DFT results

At the HSE06 hybrid DFT level, Sc3AsSe2 (C2/m) shows a density of states within about 0.4 eV of the Fermi level of 0.392 states/eV per atom, a shear modulus (Hill average) of 53.51 GPa, a Young's modulus (Hill average) of 133.6 GPa, a Poisson's ratio (Hill average) of 0.248, a longitudinal speed of sound in a polycrystal of 5.638 km/s and a transverse speed of sound in a polycrystal of 3.264 km/s.
According to r2SCAN meta-GGA, Y2Co3ZnGe4 (P-4m2) has a lattice constant a of 4.058 Å and a lattice constant c of 9.877 Å.
At the r2SCAN meta-GGA level, a neutral Y vacancy (next to 3 S and 3 Se) in Y8PtSe3S4 (R-3m) (64-atom cell, from the pure elements) (remark: doubtful) shows a defect formation energy of 1.19 eV.
At the GAM level, CaMg2Zn9 (C2/m) shows a density of states within about 0.4 eV of the Fermi level of 0.272 states/eV per atom.
At the r2SCAN meta-GGA level, S substituting for Se (site 2 of 2) in Ca2MgSe3 (Immm) (1 in 15) shows a calculated widest gap near the Fermi level of 2.770 eV and a calculated gap between filled and empty levels of 2.770 eV.
At the TASK level, a substitutional nickel impurity at the indium site in indium monophosphide (1/16 substitution) shows a net spin moment of the cell of 3 μB and a largest spin moment on one atom of 1.372 μB.
At the r2SCAN meta-GGA level, Hf2NbAl(010) surface (Cmcm) (film 4.9 angstroms in thickness) shows a density of states within about 0.2 eV of the Fermi level of 0.678 states/eV per atom.
According to r2SCAN meta-GGA, a substitutional mercury impurity at the indium site in Mg5PdIn (P4/mmm) (1/4 substitution) has a lattice constant a of 4.573 Å, a lattice constant c of 7.007 Å, a mean distance from the doped site to its 12 nearest neighbours of 3.095 Å and a change in volume per atom of -0.847 %.
At the r2SCAN meta-GGA level, Sc4TiN4(100) surface (I4/m) (film 7.0 angstroms in thickness) shows a work function of 2.33 eV.
At the GAM level, a neutral aluminum-on-antimony antisite defect (site 1 of 3) in InAl5As3Sb3 (P3m1) (36-atom simulation cell) (remark: doubtful: the moment doesn't fit the electron count, so bands are partly filled on this k-mesh) shows a net spin moment of the cell of 0.667 μB and a largest spin moment on one atom of 0.055 μB.
According to HSE06 hybrid DFT, a substitutional oxygen impurity at the fluorine site (site 1 of 3) in copper silicofluoride (P-1) (x_O = 4.17%) has a calculated widest gap near the Fermi level of 3.805 eV, a calculated gap between filled and empty levels of 3.805 eV, a net spin moment of the cell of 5 μB and a largest spin moment on one atom of 0.875 μB.
At the HSE06 hybrid DFT level, AlBiS2(110) surface (P2/c) (film 9.6 angstroms in thickness) shows a calculated band gap of 0.96 eV.
According to PBEsol+DMFT, a neutral Pd-on-Hf antisite in HfFePdAl (I-4m2) (32-atom cell) has a largest lasting moment of a d shell in the paramagnet of 1.256 μB and a largest instantaneous moment of a d shell of 2.014 μB.
At the SevenNet-0+D3(BJ) (machine-learned potential) level, Sn4PtS10 (C2/m) shows an energy of formation of -0.51 eV/atom.
At the PET-MAD-S 1.6 (machine-learned potential) level, MoTa2AlC3 (Cm) shows a volume of 11.5 Å³/atom.
According to DFT-LDA, Zr2PtNi2 (P4/mbm) has a density of states within about 0.4 eV of the Fermi level of 0.681 states/eV per atom.
At the r2SCAN meta-GGA level, La3AgO6 (P2/m) shows a calculated band gap of 1.42 eV.
At the DFT (PBEsol) level, the (101) surface of Mg4La3 (I4/mmm) (10.3 Å film) shows a surface energy of 0.90 J/m2.
At the r2SCAN+D3(BJ)-ATM level, CuIn2Se3Cl(010) surface (Cm) (film 8.2 angstroms in thickness) shows a calculated band gap of 0.67 eV.
According to r2SCAN+D3(BJ), a neutral missing gold atom (next to 1 F) in Au4FBr3 (Cmm2) (32-atom simulation cell) has a largest shift of a host atom of 0.531 Å.
According to PET-OMat-S+D3(BJ) (machine-learned potential), a sheet of SnTeS4 (P2/m) (2 layers) has a cleavage energy of 0.33 J/m2.
At the optB88-vdW level, a neutral titanium-on-hafnium antisite defect (site 2 of 3) in Hf5TiC2N4 (P-3m1) (36-atom simulation cell) shows a density of states within about 0.4 eV of the Fermi level of 0.284 states/eV per atom.
At the r2SCAN meta-GGA level, a (100) film of Pd2AuIn2 (about 11 Å thick (on the ordered crystal's own axes), with Cu for the outermost In) shows a work function of 4.36 eV.
At the HSE06 hybrid DFT level, V7Co6(10-11) surface (R-3m) (film 4.0 angstroms in thickness) shows a density of states within about 0.2 eV of the Fermi level of 0.562 states/eV per atom.